Compound; Space group; Case; Functional; Remark; Result
tin silicide (SnSi₂); No. 156; ε_biax = +3.6% in the (0001) plane, all other strains zero; r²SCAN; doubtful: the gap is so narrow that the bands may be crossed or inverted; computed direct band gap 0.115 eV
PbAs₂O₆; No. 162; -; HSE06; -; computed direct band gap 3.971 eV
sodium barium strontium antimonide (Na₂BaSrSb₂); No. 115; -; HSE06; -; computed direct band gap 2.025 eV
Na₂LaO₆I; No. 148; ε_biax = +2% in the (112̄0) plane; DD-PBE0; -; computed direct band gap 5.733 eV
calcium magnesium germanide (CaMgGe); No. 216; lattice parameters set to CaMgSi values; LDA; -; computed direct band gap 1.162 eV
AlSiCN; No. 156; -; HSE12s; -; computed direct band gap 5.492 eV
Cs₂K₂Cd₄AsP₃; No. 8; 2 GPa; CAM-B3LYP; -; computed direct band gap 3.340 eV
Na₃SeO₄F; No. 215; -; GGA-PBEsol; -; computed direct band gap 4.121 eV
magnesium tin fluoride (MgSnF₆); No. 225; -; GGA-PBEsol; -; computed direct band gap 5.003 eV
pyrite-type ZnO₂; -; ε_biax = -4.5% in the (001) plane; SCAN; -; computed direct band gap 2.874 eV
BiSbO3; Pna21; +1.5% uniaxial strain along [100]; PBE0-1/3; -; computed direct band gap 4.667 eV
Zr2HfS2Se4; P3m1; -; TASK; -; computed direct band gap 1.648 eV
strontium calcium oxide (SrCaO₂); No. 141; under uniaxial strain of +3% in the [110] direction, other dimensions fixed; HSEsol; -; computed direct band gap 4.856 eV
lead tin selenide (Pb₃SnSe₄); No. 166; ε_biax = -1% in the (0001) plane; HISS; -; "computed direct band gap 0.509 eV; E_strained − E_unstrained 1.486 meV atom⁻¹; average in-plane stress (σxx + σyy)/2 (tensile > 0) -0.843 GPa"
CaMgPH; No. 166; ε_biax = +2% in the (112̄0) plane; HSE03; -; "computed direct band gap 2.830 eV; E_strained − E_unstrained 4.753 meV atom⁻¹; average in-plane stress (σxx + σyy)/2 (tensile > 0) 1.983 GPa"
copper scandium chloride (CuScCl₄); No. 82; lattice parameters set to CuInCl₄ values; r²SCAN+D3(BJ)+SOC; -; computed direct band gap 2.463 eV